BaAs2 (Pc) by HSE06 => computed widest DOS gap near the Fermi level EF 0.905 eV, computed HOMO-LUMO gap 0.905 eV